Calculated properties

Within hybrid DFT (HSE06), Mn2TaN3 (Cmc21) is found to have a calculated direct band gap of 2.81 eV and a calculated fundamental gap including spin–orbit effects of 2.65 eV.